First-principles data

Formula	Symmetry	Theory	Electron effective mass [m_e]
Mg₁₄TiVO₁₆	No. 123	r2SCAN+U	0.38
yellow-phase rubidium tin triiodide	No. 62	r2SCAN+rVV10	0.58
ordered Cs₀.₆₂₅K₀.₃₇₅Cl	No. 166	r2SCAN+rVV10	0.45
Sr₅Mn₂N₆	No. 15	r2SCAN	0.84
CsAg₂YCl₆	No. 146	r2SCAN+rVV10	0.43
Ca2MnVO6	P21/m	r2SCAN+U	1.80
LiPb₂CeS₄	No. 10	r2SCAN	4.10
DySBr	No. 59	r2SCAN+rVV10	0.74